Within r2SCAN+rVV10, one H2 molecule on free-standing graphene with a divacancy whose 4 rim atoms are replaced by O (at the transition state for permeation) is found to have a harmonic wavenumber of the guest with the sheet held still (highest mode) of 4684 cm-1, a harmonic wavenumber of the guest with the sheet held still (2nd highest mode) of 1167 cm-1, a harmonic wavenumber of the guest with the sheet held still (3rd highest mode) of 1069 cm-1, a harmonic wavenumber of the guest with the sheet held still (4th highest mode) of 732 cm-1, a harmonic wavenumber of the guest with the sheet held still (5th highest mode) of 419 cm-1 and an imaginary wavenumber along the path with the sheet held still of 693 cm-1.

Within r2SCAN+rVV10, the complex of one CH4 molecule with a free-standing hexagonal BN monolayer whose pore (one missing six-atom ring) is lined by 6 H atoms, one per rim atom (at the transition state for permeation) is found to have a harmonic wavenumber of the guest with the sheet held still (13th highest mode) of 312 cm-1 and a harmonic wavenumber of the guest with the sheet held still (14th highest mode) of 238 cm-1.

Within r2SCAN+rVV10, one Se atom on defective freestanding ML 1H-WS2 (single S vacancy in the top plane) (where it lands from above) is found to have a harmonic wavenumber of the guest with the sheet held still (highest mode) of 231 cm-1, a harmonic wavenumber of the guest with the sheet held still (2nd highest mode) of 199 cm-1 and a harmonic wavenumber of the guest with the sheet held still (3rd highest mode) of 195 cm-1.

Within r2SCAN+rVV10, one CH4 molecule on free-standing pristine hexagonal bilayer SiO2 (at the transition state for passing through) is found to have a harmonic wavenumber of the guest with the sheet held still (13th highest mode) of 255 cm-1, a harmonic wavenumber of the guest with the sheet held still (14th highest mode) of 133 cm-1 and an imaginary wavenumber along the path with the sheet held still of 216 cm-1.

Within r2SCAN+rVV10, an isolated H atom on a free-standing pristine graphene sheet (at the transition state for permeation) is found to have a harmonic wavenumber of the guest with the sheet held still (highest mode) of 1775 cm-1, a harmonic wavenumber of the guest with the sheet held still (2nd highest mode) of 1174 cm-1 and a harmonic wavenumber of the guest with the sheet held still (3rd highest mode, negative if imaginary) of -1599 cm-1.

Within r2SCAN+rVV10, an isolated He atom on a free-standing pristine graphene sheet (at the transition state for permeation) is found to have a harmonic wavenumber of the guest with the sheet held still (highest mode) of 1947 cm-1, a harmonic wavenumber of the guest with the sheet held still (2nd highest mode) of 1943 cm-1 and an imaginary wavenumber along the path with the sheet held still of 1160 cm-1.

Within r2SCAN+rVV10, one Ne atom on free-standing monolayer h-BN with a triangular nine-atom hole (six B and three N) whose 9 rim atoms each carry one H (at the transition state for permeation) (remark: within the noise) is found to have a harmonic wavenumber of the guest with the sheet held still (2nd highest mode) of 61 cm-1 and a real wavenumber along the path with the sheet held still of 28 cm-1.

Within r2SCAN+rVV10, one Kr atom on free-standing monolayer h-BN with a triangular nine-atom hole (six B and three N) whose 9 rim atoms each carry one H (at the transition state for permeation) (remark: within the noise) is found to have a harmonic wavenumber of the guest with the sheet held still (highest mode) of 93 cm-1, a harmonic wavenumber of the guest with the sheet held still (2nd highest mode) of 78 cm-1 and a real wavenumber along the path with the sheet held still of 3 cm-1.